Simulation summary

Crystal & Symmetry & Case & Functional & Result \\
\hline
rhombohedral Ga1 In1 O4 Zn1 & R3m & substitutional cobalt on the zinc site & the study of a defect (r²SCAN, against HSE06's band edges) & defect's formation energy in mid-gap, under the growth that favours it -0.33 eV \\
orthorhombic Bi6 Ca4 O13 & Amm2 & ruthenium interstitial & the study of a defect (r²SCAN, against HSE06's band edges) & defect's formation energy in mid-gap, under the growth that favours it 2.09 eV; mid-gap cost of interstitial Ru from its element 2.09 eV \\
In3AlP4 & P-43m & interstitial Cl & the study of a defect (r²SCAN, against HSE06's band edges, with one trapped carrier's self-interaction removed) & defect's formation energy in mid-gap, under the growth that favours it 3.17 eV; interstitial's formation energy in mid-gap, from its element 1.29 eV \\
tetragonal Ca1 P2 Si1 & P4$_1$2$_1$2 & substitutional carbon on the phosphorus site & the study of a defect (r²SCAN, against HSE06's band edges) & defect's formation energy in mid-gap, under the growth that favours it 2.18 eV \\
rhombohedral S2 Ti1 & R$\bar{3}$m & aluminum interstitial & the study of a defect (r²SCAN+rVV10, against HSE06's band edges) & defect's formation energy in mid-gap, under the growth that favours it 0.77 eV; interstitial's formation energy in mid-gap, from its element -2.08 eV \\
monoclinic ordered BeGeAs$_{1.5}$P$_{0.5}$ & C2 & substitutional carbon on the phosphorus site & the study of a defect (r²SCAN, against HSE06's band edges) & defect's formation energy in mid-gap, under the growth that favours it 1.74 eV; defect's formation energy in mid-gap on its cheapest site, under the growth that favours it 1.74 eV \\
G-type La$_2$Si$_2$O$_7$ & - & chlorine interstitial & the study of a defect (r²SCAN, against HSE06's band edges) & defect's formation energy in mid-gap, under the growth that favours it 1.07 eV; mid-gap cost of interstitial Cl from its element -0.13 eV \\
zincblende SiC & - & manganese interstitial & the study of a defect (r²SCAN, against HSE06's band edges) & defect's formation energy in mid-gap, under the growth that favours it 4.65 eV; interstitial's formation energy in mid-gap, from its element 4.41 eV \\